With HSE06 hybrid DFT, we obtain for Cs2KMoF6 (cesium potassium molybdenum fluoride) (space group Fm-3m, #225) a density of 4.277 g/cm3, a mean nearest-neighbour distance of 2.356 Å, an a-axis lattice constant of 9.282 Å and a mean F NN distance of 2.055 Å. In experiments on it, the density is 4.32 g/cm³ (elpasolite, powder) and a = 9.21 Å (elpasolite, powder diffraction).

Calculations on MgTiIrGa (space group F-43m) with r2SCAN meta-GGA yield a density of 9.304 g/cm3, a mean nearest-neighbour distance of 2.685 Å, an a-axis lattice constant of 6.202 Å and a Ga-site bond length averaged over the 8 nearest neighbours of 2.685 Å.